Crystal & Symmetry & Case & Method & Energy difference ΔE with respect to the unstrained lattice [meV/atom] & Direction-averaged in-plane stress σip (positive for tension) [GPa] \\
\hline
Co5Pd intermetallic & Amm2, no. 38 & +3% (001) biaxial strain, out-of-plane dimension fixed & MEAM (force field) & 32.30 & 13.36 \\